We ran r2SCAN+SOC on a La₃RhIn₃Sn₂(10-10) slab (#189) (t_film = 6.6 Å) and found that its work function is 3.46 eV.
We ran r2SCAN+SOC on a nanosheet of TaWS₂Se₂ (#8) (thickness of 3 layers) (remark: doubtful) and found that its work function is 5.88 eV.
When a BaCuSn₃(100) slab (#107) (t_film = 7.3 Å) is calculated with r²SCAN, the work function is 3.74 eV.
We ran r²SCAN on an In₂CoNiSb₂(11-20) slab (#160) (t_film = 4.3 Å) and found that its work function is 4.39 eV.
We ran GGA-PBEsol on the (10-10) surface of Cu5Si (P-62m) (7.6 Å film) (remark: doubtful) and found that its work function is 4.56 eV.
We ran GGA-PBEsol on the (100) surface of Ta3W2Mo3 (Immm) (6.4 Å film) (remark: doubtful: the cells may differ in a second way, such as a distortion that only some of them made, so their differences needn't come from the stated change) and found that its work function is 4.09 eV.
We ran BLYP on a Hf₅In₃(110) slab (#123) (t_film = 4.3 Å) and found that its work function is 3.34 eV.
We ran GGA-PBEsol on a HfZrN₂(010) slab (#59) (t_film = 9.0 Å) and found that its work function is 2.20 eV.